potassium sodium indium bromide (KNaIn2Br4) in P2/m, #10 by DFT (PBEsol) => transverse sound velocity v_t of the polycrystalline aggregate 1.387 km s⁻¹, elastic-constant Debye temperature T_D 144.6 K
HfZrIn intermetallic in P63/mmc, #194 by hybrid DFT (HSE06) => transverse sound velocity v_t of the polycrystalline aggregate 2.361 km s⁻¹, elastic-constant Debye temperature T_D 279.7 K
ruthenium nickel palladium phosphide (Ru4Ni3PdP4) in P-43m, #215 by BEEF-vdW => transverse sound velocity v_t of the polycrystalline aggregate 3.173 km s⁻¹, elastic-constant Debye temperature T_D 443.9 K
BaCa2S3 in Immm by DFT (PBEsol) => transverse sound velocity v_t of the polycrystalline aggregate 3.101 km s⁻¹, elastic-constant Debye temperature T_D 347.8 K
RbAlBrCl5 in P1 by DFT (PBEsol) => transverse sound velocity v_t of the polycrystalline aggregate 1.011 km s⁻¹, elastic-constant Debye temperature T_D 104.0 K
cesium potassium silver antimonide (CsK3Ag2Sb2) in Pm, #6 by DFT (PBEsol) => transverse sound velocity v_t of the polycrystalline aggregate 1.394 km s⁻¹, elastic-constant Debye temperature T_D 141.7 K
Cs1 Li2 S4 Sn2 Tl1 in Cm, #8 by DFT (PBEsol) => transverse sound velocity v_t of the polycrystalline aggregate 1.199 km s⁻¹, elastic-constant Debye temperature T_D 135.0 K
Mg2Hf5Zr3Zn2 intermetallic in Imm2, #44 by PET-OMat-S (machine-learned potential) => transverse sound velocity v_t of the polycrystalline aggregate 1.944 km s⁻¹, elastic-constant Debye temperature T_D 232.3 K